Computed values

Task: estimate the r2SCAN+U result for orthorhombic CsBa₂PuO₅ (Immm, orthorhombic).
Answer: nearest neighbours (Pu–O) 2.13 Å, nearest neighbours (Ba–O) 2.61 Å and nearest neighbours (Cs–O) 3.34 Å

Task: estimate the r2SCAN meta-GGA result for Ti3FeC (Cmcm).
Answer: nearest neighbours (Ti–C) 2.11 Å and nearest neighbours (Ti–Fe) 2.56 Å

Task: estimate the r2SCAN+rVV10 result for tetragonal NpOBr (P4/nmm, tetragonal).
Answer: nearest neighbours (Np–O) 2.34 Å and nearest neighbours (Np–Br) 3.22 Å

Task: estimate the r2SCAN meta-GGA result for orthorhombic NiAlS₂ (I2₁2₁2₁, orthorhombic).
Answer: nearest neighbours (Ni–S) 2.22 Å and nearest neighbours (Al–S) 2.25 Å